| formula | system | theory | remark | electronic reaction energy [eV] | reaction free energy with each gas at 1 bar (200 °C) [eV] | reaction free energy with each gas at 1 bar (300 °C) [eV] | reaction free energy with each gas at 1 bar (400 °C) [eV] |
|---|---|---|---|---|---|---|---|
| the reaction MoF5(g) + 5/4 N2H4(g) → MoN(s) + 3/4 N2(g) + 5 HF(g) | - | optB88-vdW//rev-vdW-DF2 | this method missed its lab check, putting depositions too far uphill | -0.54 | -2.83 | -3.25 | -3.67 |
| reaction 19 Mo2N(s) + Mo(N(CH3)2)4(g) → 8 Mo2C(s) + 23 MoN(s) + 12 H2(g) | - | optB88-vdW//rev-vdW-DF2 | this method missed its lab check, putting depositions too far uphill | -6.58 | -13.94 | -14.92 | -15.91 |
| reaction Hf(CH3)2Cp2(g) + SiCl4(g) + 9 H2(g) → HfSi(s) + 9/2 C2H4(g) + 3 CH4(g) + 4 HCl(g) | - | rev-vdW-DF2 | this method missed its lab check, putting depositions too far uphill | 0.98 | 0.69 | 0.42 | 0.19 |
| reaction Nb(CH3O)5(g) + 2 SiH2I2(g) → NbSi2(s) + 5 HCHO(g) + 5/2 H2(g) + 4 HI(g) | - | optB88-vdW//rev-vdW-DF2 | this method missed its lab check, putting depositions too far uphill | 10.41 | 4.00 | 2.90 | 1.81 |
| the reaction 2 Ni(CH2CHCH2)Cp(g) + 7 [Al(CH3)2Cl]2(g) + 17/2 H2(g) → Ni2Al3(s) + 2 Al(CH2CHCH2)(CH3)2(g) + 2 AlCp(g) + 7 Al(CH3)Cl2(g) + 17 CH4(g) | - | optB88-vdW//rev-vdW-DF2 | this method missed its lab check, putting depositions too far uphill | -3.02 | -8.83 | -10.21 | -11.52 |
| reaction 1.723 W(s) + HCOOH(g) → 0.04255 W17O47(s) + WC(s) + H2(g) | - | optB88-vdW//rev-vdW-DF2 | not checked against measurements | -3.01 | -2.86 | -2.78 | -2.71 |
| the reaction MoO2(acac)2(g) + Al(CH3)3(g) → Mo(s) + Al(acac)(CH3)2(g) + 1/2 CH3C(O)CHCCH2(g) + 7/2 HCHO(g) | acac: acetylacetonate | r²SCAN+rVV10//rev-vdW-DF2 | this method missed its lab check, putting depositions too far uphill | 4.61 | 2.09 | 1.62 | 1.16 |
| reaction Co(acac)3(g) + 2 SiH3CH3(g) → CoSi2(s) + 11/5 CH2CCCCH2(g) + 6 CO(g) + 121/10 H2(g) | acac: acetylacetonate | optB88-vdW//rev-vdW-DF2 | this method missed its lab check, putting depositions too far uphill | 18.37 | 4.16 | 1.75 | -0.68 |
| the reaction Ti(N(CH3)2)3Cp(g) + 2 SiHCl3(g) + 8 H2(g) → TiSi2(s) + 3 HCN(g) + 8 CH4(g) + 6 HCl(g) | - | rev-vdW-DF2 | this method missed its lab check, putting depositions too far uphill | 3.03 | -1.28 | -2.25 | -3.18 |
| reaction Pt(MeCp)(CH3)3(g) + 9 N2H4(g) → Pt(s) + 9 HCN(g) + 8 H2(g) + 9 NH3(g) | - | optB88-vdW//rev-vdW-DF2 | this method missed its lab check, putting depositions too far uphill | 1.18 | -12.15 | -14.38 | -16.64 |
| the reaction 2 Ni(CH2CHCH2)Cp(g) + 2 SiHCl3(g) → Ni2Si(s) + 2 CpH(g) + SiCl2(g) + 3 C2H2(g) + 4 HCl(g) | - | optB88-vdW//rev-vdW-DF2 | this method missed its lab check, putting depositions too far uphill | 8.79 | 3.93 | 3.03 | 2.14 |
| reaction Co(tmeda)Cl2(g) → Co(s) + CH3N(CH3)CHCHN(CH3)CH3(g) + Cl2(g) + H2(g) | tmeda: tetramethylethylenediamine | rev-vdW-DF2 | this method missed its lab check, putting depositions too far uphill | 3.37 | 1.74 | 1.47 | 1.20 |
| reaction Ni(CO)4(g) → Ni(s) + 2 C(s) + 2 CO2(g) | - | optB88-vdW//rev-vdW-DF2 | this method missed its lab check, putting depositions too far uphill | -2.10 | -2.24 | -2.28 | -2.31 |
| reaction Ni(EtCp)2(g) + 2/3 Si3H8(g) → NiSi2(s) + EtCpH(g) + cyclo[C(CHCH3)CHCHCHCH](g) + 8/3 H2(g) | EtCpH: 1-ethylcyclopentadiene | r²SCAN+rVV10//rev-vdW-DF2 | this method missed its lab check, putting depositions too far uphill | -0.81 | -2.62 | -2.96 | -3.30 |
| the reaction 7/2 Ti(N(CH3)2)2Cl2(g) + 1/2 Si2Cl6(g) → TiSi(s) + 5/2 TiCl4(g) + 7 CH3NCH2(g) + 7/2 H2(g) | - | optB88-vdW//rev-vdW-DF2 | this method missed its lab check, putting depositions too far uphill | 10.46 | 3.33 | 2.12 | 0.89 |
| reaction Ir(C2H4)2(acac)(g) + 7 H2O(g) → Ir(s) + 9 CO(g) + 29/2 H2(g) | acac: acetylacetonate | rev-vdW-DF2 | this method missed its lab check, putting depositions too far uphill | 14.25 | 1.29 | -0.75 | -2.81 |